When rhombohedral La<sub>6</sub>MoO<sub>12</sub> [R-3] is calculated with r2SCAN+D3(BJ), the ΔH<sub>f</sub> is -3.47 eV atom⁻¹.